First-principles data

1. BaPdSnSi2 (I4mm): DFT-HSE06 bulk modulus 75 GPa